Crystal; System; Method; Average interatomic distance in the bonds that stretch [Å]
α-cristobalite SiO2(101) with 4.9 single silanols per nm²; band of the O-H stretch of hydrogen-bonded OH bonded to Si (one mode per cell) at the reacting site before the step O-MoOCl3* + NH3 → O-MoOCl2(NH2)* + HCl (earlier: MoOCl4 binds at O-H and loses Cl as HCl), 1.6 nm² cell; rev-vdW-DF2; 0.979